DFT results

We ran DFT-PBEsol on Si_{Sb} in Al1 In2 P2 Sb1 (space group Imm2) (1-in-5 replacement) and found that its cell length a is 4.081 Å, its unit-cell parameter b is 4.220 Å, its c lattice constant is 18.09 Å, its average distance from the dopant site to its 4 nearest neighbors is 2.503 Å and its change in cell volume per atom is -1.771 %. When V_{Al}× (next to 8 Al and 4 Rh) in Rh₂Al₅ intermetallic (space group P6₃/mmc) (calculated in a cell of 28 atoms) is calculated with SCAN, the DOS near EF (about ±0.4 eV) is 0.294 states/eV per atom. We ran rev-vdW-DF2 on a sheet of SnGeSeTe (space group Pmc21) (2 layers) (remark: doubtful) and found that its electron affinity (EA) is 3.69 eV. We ran DFT-r2SCAN on the (0 0 1) facet of low cristobalite (silica) (7.1-Å-thick slab) (remark: doubtful: it includes the strain energy of another functional's geometry) and found that its surface energy per unit area is 2.14 J/m². Measurements on SiO2 (phase not stated) find a mean surface energy of 0.287 J/m². When the (112̄0) facet of MnFe₂Co intermetallic (space group P3m1) (7.3-Å-thick slab) is calculated with DFT-PBE (remark: doubtful), the work function Φ is 4.30 eV. When the (0 1 0) facet of InSn intermetallic (space group C2/m) (11.3-Å-thick slab) is calculated with DFT-PBE, the surface energy per unit area is 0.33 J/m². We ran DFT-PBE on the (0001) surface of hexagonal Gd2O3 (space group P-3m1) (11.9 Å film) and found that its valence band maximum below the vacuum level is 5.87 eV. We ran DFT-PBE on Cu_{Sb}× in As1 Co2 Cu2 Sb1 (space group P4mm) (24-atom cell, chemical potentials of the pure elements) and found that its defect formation energy is 0.88 eV. When Asᵢ× in skutterudite LaOs₄As₁₂ (calculated in a cell of 34 atoms) is calculated with DFT-PBEsol, the DOS near EF (about ±0.4 eV) is 0.098 states/eV per atom. We ran revPBE on the (101̄0) facet of magnesium cadmium zinc telluride MgCdZnTe₃ (space group P6₃mc) (11.6-Å-thick slab) and found that its calculated band gap is 1.73 eV. When B1 In1 N4 Sc2(0 1 0) (space group Cm) (6.9-Å-thick slab) is calculated with DFT-PBE (remark: doubtful: the cells may differ in a second way, such as a distortion that only some of them made, so their differences needn't come from the stated change), the electron affinity (EA) is 2.52 eV. When a (001) slab of ScAu₂ intermetallic (~13 Å thick, outermost Au replaced by Cu) is calculated with PBEsol+SOC, the work function Φ is 4.57 eV.